DFT results

Formula, Symmetry, Case, Method, Result
orthorhombic TaCu2Al, "Cmmm, no. 65", -, rev-vdW-DF2, density of states within about 0.4 eV of the Fermi level 0.501 states/eV per atom
TlSe-type InGaTe2, -, +2% equibiaxial strain in (110), DFT (r2SCAN), lattice constant a 8.571 Å; lattice constant c 6.921 Å; density 5.748 g/cm³; mean distance to the nearest neighbour 2.861 Å; shortest distance from In to its first shell of neighbours 3.460 Å; longest distance from In to its first shell of neighbours 3.661 Å